Calculated properties

According to HSE06 (relaxed in HSE06), hydrogen interstitial defect in a-Ga-Sn-O, Ga/Sn = 1/1 (EF = E_CBM, μ = ½E(H₂)) (remark: a learned potential made the glass; not checked against measurements) has a root-mean-square deviation of the formation energy from its site average, charge +1 of 0.18 eV and a standard deviation of the formation energy over sites in charge state -1 (only hydride configurations counted for charge -1) of 0.35 eV.
At the HISS level, interstitial H in amorphous In-W oxide (In:W = 5:1) (Fermi level at the conduction band minimum, against ½H2) (remark: a learned potential made the glass; not checked against measurements; single trapped electrons weren't searched, and may be lower in hybrids) shows a root-mean-square deviation of the formation energy from its site average, charge +1 of 0.28 eV, a root-mean-square deviation of the formation energy from its site average, charge -1 of 0.38 eV and a standard deviation of the formation energy over sites in charge state -1 (only hydride configurations counted for charge -1) of 0.33 eV.
According to r²SCAN, a substitutional H on an O site in amorphous indium niobium oxide (In/Nb = 5/1) (EF = E_CBM, μ referenced to ½O₂ and ½H₂) (remark: a learned potential made the glass; not checked against measurements; single trapped electrons weren't searched, and may be lower in hybrids) has a root-mean-square deviation of the formation energy from its site average, charge +1 of 0.33 eV.
At the HSE level, an O vacancy filled by one H in amorphous In-Sn-Zn oxide, In:Sn:Zn atomic ratio 1:1:1 (EF = E_CBM, μ referenced to ½O₂ and ½H₂) (remark: a learned potential made the glass; not checked against measurements) shows a root-mean-square deviation of the formation energy from its site average, charge +1 of 0.26 eV.
According to HSE, an O vacancy holding one H in amorphous In-Si-Zn oxide (In:Si:Zn = 3:1:2) (Fermi level at the conduction band minimum, against ½O2 and ½H2) (remark: a learned potential made the glass; not checked against measurements; some of its traps are shallow in r2SCAN, and may ionise in a larger cell; at some sites another trap is over 1 eV lower) has a root-mean-square deviation of the formation energy from its site average, charge -1 of 0.46 eV.
According to DD-PBE0, O interstitial in 5:1:3 (In:Ga:Zn) amorphous In-Ga-Zn oxide (EF = E_CBM, μ = ½E(O₂)) (remark: a learned potential made the glass; not checked against measurements, and a related check on crystals missed) has a root-mean-square deviation of the formation energy from its site average, charge -2 of 0.38 eV.